compound; symmetry; functional; remark; result
CrB-type PrGa; -; r²SCAN; "4f moments left out; the magnetic order is undecided"; "site magnetic moment (max.) 0.08 μB; magnetization 0.05 T; magnitude of the spin polarisation of the Fermi-level density of states 45 %; energy advantage of parallel spin alignment over the best alternative arrangement 4 meV per magnetic atom"
Cs2CdPdF6; Fm-3m; r2SCAN+rVV10; -; "site magnetic moment (max.) 1.40 μB; magnetization 0.00 T; energy advantage of parallel spin alignment over the best alternative arrangement -21 meV per magnetic atom"
SrMnCoP2; P4/nmm; r²SCAN; the magnetic order is undecided; "site magnetic moment (max.) 3.54 μB; magnetization 0.08 T; magnitude of the spin polarisation of the Fermi-level density of states 14 %; energy advantage of parallel spin alignment over the best alternative arrangement -216 meV per magnetic atom"
Cr2VMoO8; Cm; r2SCANh; -; "site magnetic moment (max.) 2.39 μB; magnetization 0.66 T; energy advantage of parallel spin alignment over the best alternative arrangement 2 meV per magnetic atom"
La2ZnFeO6; P21/c; r2SCAN+U; -; "site magnetic moment (max.) 3.52 μB; magnetization 0.39 T; magnitude of the spin polarisation of the Fermi-level density of states 100 %; energy advantage of parallel spin alignment over the best alternative arrangement 28 meV per magnetic atom"
La2Fe2S5; P21; GGA-PBE; -; "site magnetic moment (max.) 3.09 μB; magnetization 0.00 T; energy advantage of parallel spin alignment over the best alternative arrangement -35 meV per magnetic atom"
PdRuF7; Imma; r2SCAN+rVV10; -; "site magnetic moment (max.) 1.46 μB; magnetization 0.09 T; magnitude of the spin polarisation of the Fermi-level density of states 100 %; energy advantage of parallel spin alignment over the best alternative arrangement -73 meV per magnetic atom"
CsCr3O8; P-3m1; HSE; -; "site magnetic moment (max.) 2.36 μB; magnetization 0.00 T; energy advantage of parallel spin alignment over the best alternative arrangement -9 meV per magnetic atom"
KTlNi2Cl6; Fm-3m; r2SCAN+rVV10; -; "site magnetic moment (max.) 1.51 μB; magnetization 0.00 T; energy advantage of parallel spin alignment over the best alternative arrangement -237 meV per magnetic atom"
Ba2SrSnN; Cmcm; r2SCAN+rVV10; the magnetic order is undecided; "site magnetic moment (max.) 0.29 μB; magnetization 0.00 T; magnitude of the spin polarisation of the Fermi-level density of states 0.0 %; energy advantage of parallel spin alignment over the best alternative arrangement -2.7 meV per magnetic atom"
SrLaCoO4; I4mm; r²SCAN; -; "site magnetic moment (max.) 1.78 μB; magnetization 0.26 T"
FeThI5Br; P1; r2SCAN+U+rVV10; -; "site magnetic moment (max.) 3.64 μB; magnetization 0.00 T; energy advantage of parallel spin alignment over the best alternative arrangement -1 meV per magnetic atom"